Computed values

Task: estimate the HISS result for the Si_C–V_C complex in diamond (carbon) (net spin 1 μB at charge -1 and 0 μB at charge -2) (remark: this method missed its lab check).
Answer: (-1/-2) charge transition level above the VBM 2.48 eV and (-1/-2) charge transition level below the CBM 3.54 eV

Task: estimate the DFT (r2SCAN) result for a Ga atom (bonded to 4 O; 3.48 Å from the defect) at interstitial H (charge +1; as a hydroxyl; nearest metals Ga at 2.4 Å, Zn at 2.5 Å, Ga at 3.1 Å, Ga at 3.2 Å and Ga at 3.3 Å) in amorphous InGaZnO_x (In/Ga/Zn molar ratio 1/4/1) (remark: such values missed their lab check; a learned potential made the glass; includes a lasting rearrangement of the glass).
Answer: NQCC C_Q for Ga-71 22.3 MHz and η_Q 0.59

Q: What does hybrid DFT (HSE06) give for the F_O–Y_Zr complex in zircon (ZrSiO₄) (in its lowest form at each charge) (remark: not checked against measurements)?
A: The relaxation volume in charge state +1 with the Fermi level at the valence band maximum is 9.4 Å^3 and the trace of the relaxation volume tensor for q = +1, E_F at the CBM is 13.8 Å^3.

Q: What does PBEsol on HSE06 geometries give for N on O's site next to Zr on Si's site in alpha-quartz SiO2 (space group P3221) (charge +2, spin 1/2, about C1 symmetry, nucleus: Zr with 6 O at 1.87 to 2.89 Å and 1 N at 2.17 Å, part of the defect, 2.17 Å from the atom with the most spin) (remark: the isotropic part is numerically unsure by about 3 MHz; the isotropic part lacks core polarization)?
A: The isotropic hyperfine parameter a for zirconium-91 is 14.2 MHz.